First-principles data

bare monoclinic HfO2(001), etch step CF3I(g) → CF3 (on 1 O) + I (on 2 Hf) (CF3I breaking its C-I bond), 1.06 nm² cell by HSE06-D3(BJ)//r²SCAN+rVV10 (remark: not checked against measurements; the surface is metastable, as it has a lower form) → adsorption energy before reaction (negative if bound) -0.80 eV, reaction energy (from the separated reactants to the product) -3.37 eV
CaCo2Si2 (calcium cobalt silicide) in I4/mmm, #139 by PBEsol (remark: not checked against measurements) → squared Drude plasma energy (along a) 13.5 eV², squared Drude plasma energy (along c) 23.2 eV²
adsorbate-free Co(0001) surface, ordered monolayer of the phosphonic acid C11H25O3P (R-PO(OH)2 → RPO3H* + ½ H2, R = undecyl), 4.76 molecules per nm², 1 per cell by rev-vdW-DF2 (remark: this kind of calculation missed its lab check) → monolayer thickness (from the uncoated surface's top atom to the molecules', not counting H) 15.9 Å
Al-substituted bare GaN(10-10) (single Al, nearest same-type top-layer site not bonded to the reaction site), reaction NH3(g) → NH2* + H* (dissociative adsorption; NH2 goes to the Ga atom and H to the N atom) at two bonded surface atoms (bare Ga and bare N), 1.32 nm² cell by r²SCAN+rVV10 (remark: not checked against measurements; the adsorbed state is at another site) → adsorption energy before reaction (negative if bound) -2.02 eV
amorphous multicomponent oxide with In, Ga and Zn cations in a mole ratio of 1:2:1, In atom (bonded to 5 O; 3.45 Å from the defect) at interstitial H (charge -1; as H on metal; nearest metals Zn at 1.7 Å, Ga at 1.9 Å, Zn at 2.6 Å, Ga at 2.9 Å and In at 3.0 Å) by r²SCAN (remark: such values missed their lab check, which had only other elements; a learned potential made the glass; usually not the lowest form at this charge; includes a lasting rearrangement of the glass; the sign means little, as η is near 1) → quadrupole coupling C_Q of ¹¹⁵In -101 MHz, field-gradient asymmetry η 0.92
reaction Rh(EtCp)(chd)* + H* → Rh(chd)* + EtCpH* on Rh(111), EtCpH: 1-ethylcyclopentadiene, chd: 1,3-cyclohexadiene by RPBE//rev-vdW-DF2 (remark: the path may rise further; only an estimate, as no saddle converged) → activation barrier from the separately adsorbed reactants 0.97 eV
SrIn2 in P63/mmc, r2SCAN structure by PBEsol → mean Fermi velocity 5.70 ×10⁵ m/s
amorphous multicomponent oxide with In, Ga and Zn cations in a mole ratio of 5:1:6, O atom (bonded to 4 Zn at 1.89 to 2.14 Å), defect-free, quenched sample 1 by HSE06 on r²SCAN geometries (remark: such values missed their lab check; a learned potential made the glass) → quadrupole coupling C_Q of ¹⁷O -2.83 MHz
reaction Hf(N(CH3)2)(NH)* → Hf(HN(CH3)2)N* on Hf/N-terminated HfN(100) by rev-vdW-DF2 (remark: the program warned about an electronic state) → N-H distance in the transition state (breaking bond) 1.34 Å, N-H distance in the transition state (forming bond) 1.36 Å, magnitude of the transition state's imaginary frequency (rigid slab) 1460 cm-1, net Bader charge on the adsorbate in the transition state -0.44 e, zero-point correction to the forward barrier -0.07 eV
additional H atom in a-W2N, mean over cells by r²SCAN on a learned potential's geometries (remark: a learned potential made the glass) → mean hop length along the easiest endless path 1.4 Å
gas-phase reaction Sn(NMe2)(OiPr)3 → Sn(OiPr)3 + NMe2 by a collision-limit estimate on r²SCAN-D4//PBE0-D3(BJ) (remark: not checked against measurements) → log10 of an upper bound on the high-pressure rate constant in s⁻¹ (200 °C) -3.3, log10 of an upper bound on the high-pressure rate constant in s⁻¹ (300 °C) 0.7, log10 of an upper bound on the high-pressure rate constant in s⁻¹ (400 °C) 3.5
La-Rh-Zn compound LaRhZn in Pnma, #62, r2SCAN structure, axes b < a < c by r²SCAN + Boltzmann transport with a constant mean free path (remark: this method missed its lab check; so anisotropic that a polycrystal's value can lie far from the mean) → apparent carrier density from the size of the mean Hall coefficient at 295 K 1.65 ×10²² cm⁻³, Hall mobility at 295 K per nm of mean free path 1.57 cm²/(V s)